Simulation summary

Formula; Symmetry; Case; Functional; On-site force constant of Zr (softest direction) [eV/Å²]; On-site force constant of Zr (intermediate direction) [eV/Å²]; On-site force constant of Zr (stiffest direction) [eV/Å²]
alpha-alumina; R3̄c, no. 167; point defect Zr_Al, charge state q = 0, spin S = 1/2; hybrid DFT (HSE06); 23.7; 31.1; 33.8